optB86b-vdW run on InSnSeCl in No. 31 finished: crystal density = 5.24 g/cm3
r2SCAN run on Hf4CN3 in Pm-3m finished: crystal density = 13.50 g/cm3, cohesive energy of the solid = 7.66 eV per atom, Fermi-level density of states = 0.26 per eV per atom
r²SCAN+rVV10 run on yttrium metaborate in No. 29 finished: crystal density = 4.31 g/cm3, signed distance to the hull of all other phases (positive above) = 12 meV atom⁻¹, cohesive energy of the solid = 7.00 eV per atom
r2SCAN run on Ni3CdInS2 in No. 166 finished: crystal density = 6.89 g/cm3, signed distance to the hull of all other phases (positive above) = 18 meV atom⁻¹
r²SCAN+rVV10 run on YIr2Si2 in I4/mmm finished: crystal density = 10.81 g/cm3, signed distance to the hull of all other phases (positive above) = -97 meV atom⁻¹, cohesive energy of the solid = 7.00 eV per atom, Fermi-level density of states = 0.35 per eV per atom
r²SCAN+rVV10 run on K4Cu3Sn20 in R3 finished: crystal density = 5.36 g/cm3, signed distance to the hull of all other phases (positive above) = 80 meV atom⁻¹, cohesive energy of the solid = 3.22 eV per atom, Fermi-level density of states = 0.32 per eV per atom
r²SCAN+rVV10 run on NiBi6Br in C2/m, no spin finished: crystal density = 9.26 g/cm3, cohesive energy of the solid = 2.80 eV per atom, Fermi-level density of states = 0.254 per eV per atom
r²SCAN+rVV10 run on Ba2SrI6 in Immm finished: crystal density = 4.58 g/cm3, signed distance to the hull of all other phases (positive above) = 45 meV atom⁻¹, cohesive energy of the solid = 3.68 eV per atom
PBEsol run on CaMg5Pd2 in No. 38 finished: crystal density = 3.68 g/cm3, Fermi-level density of states = 0.50 per eV per atom
r2SCAN run on LiTlSb in No. 216 finished: crystal density = 7.51 g/cm3, signed distance to the hull of all other phases (positive above) = 136 meV atom⁻¹, cohesive energy of the solid = 2.29 eV per atom, Fermi-level density of states = 0.32 per eV per atom
r2SCAN run on NaZnInTe3 in Cc finished: crystal density = 4.63 g/cm3, cohesive energy of the solid = 2.63 eV per atom
r2SCAN run on HfTc2Sb in Fm-3m finished: crystal density = 12.30 g/cm3, signed distance to the hull of all other phases (positive above) = 24 meV atom⁻¹, Fermi-level density of states = 0.58 per eV per atom
r²SCAN+U run on Cs2NaAlCl6 in No. 225 finished: crystal density = 3.22 g/cm3, signed distance to the hull of all other phases (positive above) = 7 meV atom⁻¹
r2SCAN run on LB4 in No. 110 finished: crystal density = 2.41 g/cm3, signed distance to the hull of all other phases (positive above) = 1 meV atom⁻¹, cohesive energy of the solid = 6.27 eV per atom [experimental value: density 2.439 g/cm³ (tetragonal (4mm), single crystal)]
r2SCAN run on LiBa2AuO4 in No. 123 finished: crystal density = 7.04 g/cm3, signed distance to the hull of all other phases (positive above) = 12 meV atom⁻¹, cohesive energy of the solid = 4.55 eV per atom
r2SCAN run on Sr2GaHf2N5 in P3m1 finished: crystal density = 8.11 g/cm3, signed distance to the hull of all other phases (positive above) = 62 meV atom⁻¹, cohesive energy of the solid = 5.67 eV per atom
r2SCAN run on SrCu3Zn2 in No. 191 finished: crystal density = 6.81 g/cm3, cohesive energy of the solid = 2.88 eV per atom, Fermi-level density of states = 0.346 per eV per atom
r2SCAN run on β-HfMo2O8 in C2/c finished: crystal density = 5.83 g/cm3, signed distance to the hull of all other phases (positive above) = -6 meV atom⁻¹, cohesive energy of the solid = 6.22 eV per atom
r2SCAN run on rubidium tetrahydridoborate in No. 62 finished: crystal density = 2.01 g/cm3, cohesive energy of the solid = 3.17 eV per atom [experimental value: RbBH4 (cubic, Fm-3m): density 1.92 g/cm³]
r2SCAN run on magnesium carbodiimide in No. 166 finished: crystal density = 2.46 g/cm3, signed distance to the hull of all other phases (positive above) = -317 meV atom⁻¹, cohesive energy of the solid = 5.48 eV per atom
rev-vdW-DF2 run on Sb2PoTe2 in P-3m1 finished: crystal density = 6.85 g/cm3, Fermi-level density of states = 0.00 per eV per atom
r²SCAN+rVV10 run on Li2AlB4 in No. 166 finished: crystal density = 1.94 g/cm3, signed distance to the hull of all other phases (positive above) = 49 meV atom⁻¹, cohesive energy of the solid = 4.78 eV per atom, Fermi-level density of states = 0.17 per eV per atom
r²SCAN+rVV10 run on AgI3 in No. 5 finished: crystal density = 5.48 g/cm3, cohesive energy of the solid = 2.00 eV per atom
r2SCAN run on Pd3GaAl5 in No. 156 finished: crystal density = 5.64 g/cm3, signed distance to the hull of all other phases (positive above) = 73 meV atom⁻¹, cohesive energy of the solid = 4.28 eV per atom, Fermi-level density of states = 0.36 per eV per atom
r2SCAN run on LaCoGe2 in Cmcm finished: crystal density = 7.42 g/cm3, Fermi-level density of states = 0.51 per eV per atom
r2SCAN run on BaUO2Br5F in No. 1 finished: crystal density = 4.26 g/cm3, signed distance to the hull of all other phases (positive above) = 33 meV atom⁻¹, cohesive energy of the solid = 4.27 eV per atom
r2SCAN run on Cu3Au-type Pt3Zn finished: crystal density = 18.27 g/cm3, signed distance to the hull of all other phases (positive above) = -6 meV atom⁻¹, cohesive energy of the solid = 4.97 eV per atom, Fermi-level density of states = 0.95 per eV per atom
r2SCAN run on Y5HfCu6Si6 in No. 162 finished: crystal density = 6.00 g/cm3, signed distance to the hull of all other phases (positive above) = 36 meV atom⁻¹, cohesive energy of the solid = 5.04 eV per atom, Fermi-level density of states = 0.59 per eV per atom
r2SCAN run on LiScTe2 in I41/amd finished: crystal density = 4.90 g/cm3, signed distance to the hull of all other phases (positive above) = 57 meV atom⁻¹, cohesive energy of the solid = 3.87 eV per atom
r²SCAN+rVV10 run on CrMoO6 in No. 5 finished: crystal density = 3.99 g/cm3, cohesive energy of the solid = 5.14 eV per atom
r²SCAN+rVV10 run on LiCeBr4F in No. 82 finished: crystal density = 4.01 g/cm3, signed distance to the hull of all other phases (positive above) = 76 meV atom⁻¹, cohesive energy of the solid = 3.93 eV per atom
r2SCAN run on strontium thiocyanate in No. 115 finished: crystal density = 2.35 g/cm3, signed distance to the hull of all other phases (positive above) = 217 meV atom⁻¹, cohesive energy of the solid = 5.14 eV per atom